Simulation summary

According to r2SCAN, Sr₃SF₃ (R3̄) has a first-neighbor distance r(Sr–F) of 2.49 angstrom and a first-neighbor distance r(Sr–S) of 2.99 angstrom.
According to r2SCAN, SrAuGe₃ (I4mm) has a first-neighbor distance r(Au–Ge) of 2.56 angstrom and a first-neighbor distance r(Sr–Ge) of 3.40 angstrom.
At the r2SCAN+U level, LiMnO(AsO4) (P-1) shows a first-neighbor distance r(As–O) of 1.69 angstrom, a first-neighbor distance r(Mn–O) of 1.83 angstrom and a first-neighbor distance r(Li–O) of 1.95 angstrom.
According to r2SCAN, antiperovskite Sm₃TlC has a first-neighbor distance r(Sm–C) of 2.52 angstrom and a first-neighbor distance r(Sm–Tl) of 3.56 angstrom.
At the r2SCAN level, CsGdZnO₃ (Cmcm) shows a first-neighbor distance r(Zn–O) of 1.90 angstrom, a first-neighbor distance r(Gd–O) of 2.34 angstrom and a first-neighbor distance r(Cs–O) of 3.18 angstrom.
At the r2SCAN level, Cu2S (P21) shows a first-neighbor distance r(Cu–S) of 2.17 angstrom.
According to r2SCAN+U, Rb2NpO2Cl4 (C2/m) has a first-neighbor distance r(Np–O) of 1.75 angstrom, a first-neighbor distance r(Np–Cl) of 2.67 angstrom and a first-neighbor distance r(Rb–O) of 3.24 angstrom.
According to r2SCAN, AgBiGe₂S₆ (C2/c) has a first-neighbor distance r(Ge–S) of 2.21 angstrom, a first-neighbor distance r(Ag–S) of 2.50 angstrom and a first-neighbor distance r(Bi–S) of 2.77 angstrom.
According to r2SCAN, KLa₂PtO₅ (P4/mbm) has a first-neighbor distance r(Pt–O) of 1.95 angstrom, a first-neighbor distance r(La–O) of 2.35 angstrom and a first-neighbor distance r(K–O) of 2.92 angstrom.
According to r2SCAN+rVV10, Tl₈I₄Br₃F (C2/m) has a first-neighbor distance r(Tl–F) of 2.77 angstrom, a first-neighbor distance r(Tl–Br) of 3.22 angstrom and a first-neighbor distance r(Tl–I) of 3.38 angstrom.
At the r2SCAN level, Mg₂Pd₈Pt₃ (P1̄) shows a shortest Pd–Pd bond length of 2.74 angstrom, a first-neighbor distance r(Mg–Pd) of 2.75 angstrom, a shortest Pt–Pt bond length of 2.75 angstrom and a first-neighbor distance r(Pd–Pt) of 2.76 angstrom.
At the r2SCAN+rVV10 level, Fe₂VS₃ (P2₁/m) shows a first-neighbor distance r(Fe–S) of 2.24 angstrom and a first-neighbor distance r(V–S) of 2.37 angstrom.